According to ωB97X-D3(BJ), gaseous C7F8⁻ (doublet, anion of: octafluorotoluene) has a shortest C–F bond length of 1.360 angstrom, a longest C-F bond of 1.401 angstrom, a minimum bond length d_min(C–C) of 1.369 angstrom and a bond length r_max(C–C) of 1.483 angstrom. At the ωB97X-D3(BJ) level, gaseous c-C4F6⁺ (doublet, cation of: hexafluorocyclobutene) shows a shortest C–F bond length of 1.254 angstrom, a longest C-F bond of 1.320 angstrom, a minimum bond length d_min(C–C) of 1.422 angstrom and a bond length r_max(C–C) of 1.598 angstrom. At the ωB97X-D3(BJ) level, gaseous c-C4F6⁻ (doublet, anion of: hexafluorocyclobutene) shows a shortest C–F bond length of 1.379 angstrom, a longest C-F bond of 1.387 angstrom, a minimum bond length d_min(C–C) of 1.418 angstrom and a bond length r_max(C–C) of 1.551 angstrom. According to ωB97X-D3(BJ), gaseous CF3CF=CHF⁻ (doublet, anion of: (Z)-1,2,3,3,3-pentafluoropropene) (remark: the ion is twisted about the double bond; the ion is at best metastable) has a shortest C–F bond length of 1.358 angstrom, a longest C-F bond of 1.422 angstrom, a C–H bond length of 1.085 angstrom, a minimum bond length d_min(C–C) of 1.393 angstrom and a bond length r_max(C–C) of 1.462 angstrom.